Fe3 Mn12 Na1 Ni1 O36 W6 (P1) by r2SCAN+U => gain of a non-collinear order over the lowest collinear one 0.0 meV per magnetic atom, gain of a non-collinear order with the crystal held 0.0 meV per magnetic atom, gain of a non-coplanar order over the lowest flat or collinear one 0.0 meV per magnetic atom, gain of the lowest order found, collinear or not, over the try's own 0.0 meV per magnetic atom, net moment per magnetic atom with spins free to turn 2.69 μB, magnetisation with spins free to turn 0.74 T
Ca4Y2Mn3Al9 (P-3m1) by r2SCAN => gain of a non-collinear order over the lowest collinear one 0.0 meV per magnetic atom, gain of a non-collinear order with the crystal held 0.0 meV per magnetic atom, gain of a non-coplanar order over the lowest flat or collinear one 0.0 meV per magnetic atom, gain of the lowest order found, collinear or not, over the try's own 0.0 meV per magnetic atom, net moment per magnetic atom with spins free to turn 0.00 μB, magnetisation with spins free to turn 0.00 T